Benchmark for BaTaS3 (P63/mmc)

### Density
| source | value | notes |
|---|---|---|
| HSEsol | 6.06 g/cm³ | calculated |
| DFT-PBEsol | 6.133 g/cm³ | calculated |
| r2SCAN+rVV10 | 5.94 g/cm³ | calculated |
| DFT-PBE | 5.764 g/cm³ | calculated |
| vdW-DF-cx | 6.1 g/cm³ | calculated |
| vdW-DF3-opt2 | 6.02 g/cm³ | calculated |
| DFT (r2SCAN) | 5.82 g/cm³ | calculated |
| experiment | 5.8 g/cm³ | hexagonal, BaVS3 type |